Compound & Case & Functional & Remark & Solute binding energy at the most stable site relative to a substitutional site in bulk WSi₂, negative if bound [eV] \\
\hline
S-for-Si substitution at the CSL interface of tetragonal WSi₂(110) and WC-type TaN(0001) (Ta-terminated) & areal solute density 1/0.71 nm⁻², commensurate 4:9 surface cells, θ = 0.2°, ε(TaN) = 3.1%, 2.3% & r²SCAN & not checked against measurements; an idealized interface, with no sites tried inside the TaN & -1.28 \\
Co substituting for W at the (211) twin boundary in C11b WSi2 & one solute atom per 0.85 nm² & GGA-PBEsol & not checked against measurements & -0.96 \\